Simulation summary

orthorhombic Ti₃B₄ (space group Immm) / DFT (r2SCAN) / phonon cutoff energy: 100 meV
tetragonal CaAl₂Cl₈ (space group I4₁/acd) / r2SCAN and r2SCAN+rVV10 / high-frequency relative permittivity: 2.50 / real part of the refractive index: 1.58 / refractive index anisotropy (Δn): 0.002 / R (below E_g): 0.051 / electronic polarizability volume: 24.6 Å³ per formula unit / highest LO frequency of the IR-active modes: 544 cm^-1
NaP15 (space group P-1), holes / HSE06 with spin–orbit coupling / maximum power factor divided by relaxation time at room temperature: 11 ×10¹⁰ W/(m K² s) / maximum power factor divided by relaxation time at 600 K: 14 ×10¹⁰ W/(m K² s) / maximum power factor divided by relaxation time at 900 K: 18 ×10¹⁰ W/(m K² s)
orthorhombic BaZnSe₂ (space group Pnma) / r2SCAN+rVV10 (remark: without LO-TO splitting) / maximum zone-center phonon frequency (no LO-TO splitting): 267 cm^-1